First-principles data

DFT (r2SCAN) gives Ca3Ge (calcium germanide) (P2_1/m) a ΔH_f of -0.43 eV/atom.
DFT (r2SCAN) predicts that Y4Mg3Au (P4/mmm) has a shear modulus of 27.6 GPa, an elastic modulus (E) of 70.4 GPa, a Poisson ratio (ν) of 0.27, a crystal density of 4.93 g/cm3, a bulk modulus (K) of 51.3 GPa and a universal anisotropy index A^U of 1.3.